Calculated properties

Q: What does r2SCAN+rVV10 give for tetragonal HoZrSb in #139?
A: The interband imaginary permittivity ε″ at 0.5 eV is 46, the interband imaginary permittivity ε″ at 0.75 eV is 36, the interband imaginary permittivity ε″ at 1 eV is 24, the interband imaginary permittivity ε″ at 1.25 eV is 16, the interband imaginary permittivity ε″ at 1.5 eV is 13 and the interband imaginary permittivity ε″ at 2 eV is 13.

Task: estimate the r²SCAN result for orthorhombic MoCrAl2B2 in #38.
Answer: interband imaginary permittivity ε″ at 0.5 eV 19, interband imaginary permittivity ε″ at 0.75 eV 19, interband imaginary permittivity ε″ at 1 eV 16, interband imaginary permittivity ε″ at 1.25 eV 13, interband imaginary permittivity ε″ at 1.5 eV 14 and interband imaginary permittivity ε″ at 2 eV 21

Task: estimate the r2SCAN+rVV10 result for monoclinic Y5Te6 in #12.
Answer: interband imaginary permittivity ε″ at 0.5 eV 14, interband imaginary permittivity ε″ at 0.75 eV 13, interband imaginary permittivity ε″ at 1 eV 4.6, interband imaginary permittivity ε″ at 1.25 eV 2.1, interband imaginary permittivity ε″ at 1.5 eV 1.3 and interband imaginary permittivity ε″ at 2 eV 1.1

Q: What does r²SCAN give for BaPdSn3 in I4mm?
A: The interband imaginary permittivity ε″ at 0.5 eV is 42, the interband imaginary permittivity ε″ at 0.75 eV is 42, the interband imaginary permittivity ε″ at 1 eV is 21, the interband imaginary permittivity ε″ at 1.25 eV is 16, the interband imaginary permittivity ε″ at 1.5 eV is 17 and the interband imaginary permittivity ε″ at 2 eV is 22.

Q: What does r²SCAN give for La2AgZn4Ge3 in P-4m2?
A: The interband imaginary permittivity ε″ at 0.5 eV is 42, the interband imaginary permittivity ε″ at 0.75 eV is 29, the interband imaginary permittivity ε″ at 1 eV is 35, the interband imaginary permittivity ε″ at 1.25 eV is 27, the interband imaginary permittivity ε″ at 1.5 eV is 26 and the interband imaginary permittivity ε″ at 2 eV is 24.

Task: estimate the r²SCAN result for tetragonal Ni9ZnSi2 in #123.
Answer: interband imaginary permittivity ε″ at 3 eV 9.8 and interband imaginary permittivity ε″ at 5 eV 7.8

Task: estimate the r²SCAN result for orthorhombic LaSnSi in #63.
Answer: interband imaginary permittivity ε″ at 0.5 eV 27, interband imaginary permittivity ε″ at 0.75 eV 27, interband imaginary permittivity ε″ at 1 eV 28, interband imaginary permittivity ε″ at 1.25 eV 26, interband imaginary permittivity ε″ at 1.5 eV 23 and interband imaginary permittivity ε″ at 2 eV 17

Task: estimate the r²SCAN result for tetragonal CdIn5Ga4 in #123.
Answer: interband imaginary permittivity ε″ at 3 eV 4.5 and interband imaginary permittivity ε″ at 5 eV 0.95